DFT results

Formula, Symmetry, Functional, Remark, Heat of formation [eV/atom]
tetragonal Mg2Hf2Ti, "I4/mmm, no. 139", PET-OMat-S (machine-learned potential), -, 0.01
OF2, P42/mnm, r²SCAN+D3(BJ), doubtful, 0.59
hexagonal CeCo3B2, "P6/mmm, no. 191", DFT (r2SCAN), -, -0.39
trigonal MgZnMo2N4, "P-3m1, no. 164", vdW-DF-C09, doubtful: it includes the strain energy of another functional's geometry, -0.99
tetragonal Nb5Cu2, "I4/mmm, no. 139", hybrid DFT (HSE06), -, 0.05
monoclinic CuAu5, "C2/m, no. 12", DFT-PBEsol, -, -0.01
hexagonal K2Ag, "P6/mmm, no. 191", hybrid DFT (HSE06), -, 0.20
cubic sodium hexafluoroscandate, "Fm-3m, no. 225", PET-MAD-S 1.6 (machine-learned potential), -, -3.43